DFT results

compound; symmetry; functional; remark; net spin moment [Bohr magnetons per atom]
Bi₇Zn₁₆GaV₈O₄₈; P1, #1; r²SCAN; -; 0.00
HoSc15In16S48; P1; HSE06+D3; 4f moments left out; 0.00